Simulation summary

crystal  theory  remark  result
Ge monomer on Rh(100)  r2SCAN+rVV10  this method missed its lab check on barriers; the program warned about an electronic state  adatom migration barrier for hopping in the most favourable direction 1.003 eV; exchange diffusion barrier with a surface atom 1.260 eV
a single Ni adatom on Ti(0001) under 3% of biaxial compression  RPBE  not checked against measurements; probably depends on the cell's size; the clean slab's structure differs between functionals  adatom migration barrier for hopping in the most favourable direction 0.153 eV